Simulation summary

[r2SCAN+rVV10] hexagonal AgLaSb (P6₃/mmc): 5d-projected local density of states at the Fermi level per eV per lanthanum atom = 0.17, 4f-projected local density of states at the Fermi level per eV per lanthanum atom = 0.014, 4d-projected local density of states at the Fermi level per eV per silver atom = 0.011, 5s-projected local density of states at the Fermi level per eV per antimony atom = 0.002, 5p-projected local density of states at the Fermi level per eV per antimony atom = 0.024
[r2SCAN+U+rVV10] Cs2Mn2Cl7 (Cmmm): 3d-projected local density of states at the Fermi level per eV per manganese atom = 0.14, 3p-projected local density of states at the Fermi level per eV per chlorine atom = 0.068
[r²SCAN] monoclinic Pt₂Sr₂Ge (C2/c): 4d-projected local density of states at the Fermi level per eV per strontium atom = 0.36, 5d-projected local density of states at the Fermi level per eV per platinum atom = 0.26, 4s-projected local density of states at the Fermi level per eV per germanium atom = 0.030, 4p-projected local density of states at the Fermi level per eV per germanium atom = 0.66
[r²SCAN] monoclinic Al₂Ga₄Zn (P2₁/m): 3d-projected local density of states at the Fermi level per eV per zinc atom = 0.013, 4s-projected local density of states at the Fermi level per eV per gallium atom = 0.11, 4p-projected local density of states at the Fermi level per eV per gallium atom = 0.28, 3p-projected local density of states at the Fermi level per eV per aluminum atom = 0.22